hybrid DFT (HSE06) gives Rb4Pd2AsP3 (Pm) (remark: doubtful: it includes the strain energy of another functional's geometry) a ΔH_mix relative to Rb2PdP2 (Cmcm) and Rb2PdAs2 (Cmcm) of 3.544 meV/atom.